Calculated properties

a mean-field microkinetic model on r2SCAN+rVV10//rev-vdW-DF2 (worse than guessing on published processes) gives the Pt(CH2CHCH2)2–purge–SiH2I2–purge sequence for thermal ALD of PtSi on the Si-terminated PtSi(011) substrate (lattice constants b < a < c) (doses: 10 Pa for 2 s then 100 Pa for 10 s, with 5 s purges) (remark: this model missed its lab check; growth from the precursor alone may be false; the model has no sink for the precursor's carbon, so any that stays limits growth; some by-products' volatility is assumed; no growth of PtSi, with solid C favoured; that may be false, as this functional puts deposition too far uphill) a net Pt growth per cycle (100 °C) of 0.00 atoms/nm², a net Si growth per cycle (100 °C) of 0.00 atoms/nm², a net Pt growth per cycle (200 °C) of 0.00 atoms/nm² and a net Si growth per cycle (200 °C) of 0.00 atoms/nm².